{"formula": "MgSi16O32", "sg": "P2/m, monoclinic", "xc": "r²SCAN", "formation energy [eV/atom]": -2.9}
{"formula": "monoclinic Nb12O29", "xc": "r²SCAN", "formation energy [eV/atom]": -2.9}
{"formula": "AlNa3P2", "sg": "Ibam, orthorhombic", "xc": "r2SCAN+rVV10", "formation energy [eV/atom]": -0.6}
{"formula": "Hg3SiS2F6", "sg": "P-3m1", "xc": "r2SCAN+rVV10", "formation energy [eV/atom]": -2.0}
{"formula": "Ba4As3", "sg": "I-43d", "xc": "r2SCAN+rVV10", "formation energy [eV/atom]": -1.3}
{"formula": "Hf2Ge", "sg": "I4/mcm, tetragonal", "xc": "PBEsol", "formation energy [eV/atom]": -0.7}
{"formula": "Sc15VC8", "sg": "P3m1", "xc": "PBEsol", "formation energy [eV/atom]": -0.4}
{"formula": "BSe", "sg": "R-3m, rhombohedral", "xc": "rev-vdW-DF2", "formation energy [eV/atom]": -0.2}
{"formula": "Cu8Ga7RhO16", "sg": "C2/m", "xc": "r2SCANh", "formation energy [eV/atom]": -1.5}
{"formula": "BiAs", "sg": "R3m, rhombohedral", "xc": "r2SCAN+D4", "formation energy [eV/atom]": 0.0}
{"formula": "PaLaBa2O6", "sg": "Fm-3m, cubic", "xc": "r²SCAN", "formation energy [eV/atom]": -3.5}
{"formula": "Ag2Tl2GeTe4", "sg": "Fmm2, orthorhombic", "xc": "r²SCAN", "formation energy [eV/atom]": -0.2}
{"formula": "InZnAgTe3", "sg": "Cm, monoclinic", "xc": "HSE06", "formation energy [eV/atom]": -0.5}
{"formula": "La16C", "sg": "P3m1", "xc": "r2SCAN+rVV10", "formation energy [eV/atom]": 0.0}
{"formula": "Zr2PS2", "sg": "R-3m, rhombohedral", "xc": "r2SCAN+rVV10", "formation energy [eV/atom]": -1.7}
{"formula": "lyonsite-type Mo3Zn2Li2O12", "xc": "r2SCAN+U", "formation energy [eV/atom]": -2.0}
{"formula": "Li5GaGe2O8", "sg": "P21", "xc": "r²SCAN", "formation energy [eV/atom]": -2.1}
{"formula": "Hg2CuBSe4", "sg": "I-4, tetragonal", "xc": "r²SCAN", "formation energy [eV/atom]": -0.2}
{"formula": "Cd3MgO4", "sg": "P-43m, cubic", "xc": "HSE06", "formation energy [eV/atom]": -1.4}
{"formula": "Fe3Si2O8", "sg": "P21/c, monoclinic", "xc": "r²SCAN", "formation energy [eV/atom]": -2.2}
{"formula": "BeMg7Ag16Ge8O32", "sg": "I-4, tetragonal", "case": "no spin", "xc": "r²SCAN", "formation energy [eV/atom]": -1.5}
{"formula": "MgGa2O4", "sg": "P4122", "xc": "r²SCAN", "formation energy [eV/atom]": -2.4}
{"formula": "Bi16HfO40S7", "sg": "P1, triclinic", "xc": "HSE06", "formation energy [eV/atom]": -1.3}
{"formula": "Sc2SiS", "sg": "I41/amd, tetragonal", "xc": "r²SCAN", "formation energy [eV/atom]": -1.4}
{"formula": "Er2Ba3O5Te", "sg": "P4/mmm, tetragonal", "xc": "r²SCAN", "formation energy [eV/atom]": -3.2}
{"formula": "Ca4Ta6O19", "sg": "I23", "xc": "r²SCAN", "formation energy [eV/atom]": -3.2}
{"formula": "Au6Cu5", "sg": "I4/mmm, tetragonal", "xc": "r²SCAN", "formation energy [eV/atom]": -0.1}
{"formula": "CdHf", "sg": "P4/nmm, tetragonal", "xc": "r²SCAN", "formation energy [eV/atom]": -0.1}
{"formula": "Al4In4Cu8AsTe15", "sg": "P1, triclinic", "xc": "HSEsol", "formation energy [eV/atom]": -0.4}
{"formula": "Ni3Pr", "sg": "R-3m, rhombohedral", "xc": "r²SCAN", "formation energy [eV/atom]": -0.2}
{"formula": "Zr2Pa", "sg": "P-6m2, hexagonal", "xc": "r2SCAN+rVV10", "formation energy [eV/atom]": 0.1}
{"formula": "BiNaSe2", "sg": "R-3m, rhombohedral", "xc": "r²SCAN", "formation energy [eV/atom]": -0.9}